First-principles data

Crystal, Case, Method, Remark, Result
vacuum-separated HfO2 (110) slab containing 8 cation planes and constructed from the non-centrosymmetric orthorhombic structure (space group Pca2_1), "polar axis [001], no adsorbates", r2SCAN+rVV10, not checked against measurements, "effective coordination number in cation layer 1 (counted from the surface, mean of both faces) 5.3; effective coordination number in cation layer 2 (counted from the surface, mean of both faces) 6.7; effective coordination number in cation layer 3 (counted from the surface, mean of both faces) 6.9; effective coordination number in cation layer 4 (counted from the surface, mean of both faces) 6.8"
"freestanding ZrO2 membrane with (-111) faces and 5 cation layers, derived from the monoclinic P21/c polymorph", 5 H2O adsorbed on each surface per 44 Å² cell, r2SCAN+rVV10, not checked against measurements, "effective coordination number in cation layer 1 (counted from the surface, mean of both faces) 6.7; effective coordination number in cation layer 2 (counted from the surface, mean of both faces) 6.7; effective coordination number in cation layer 3 (counted from the surface, mean of both faces) 6.7"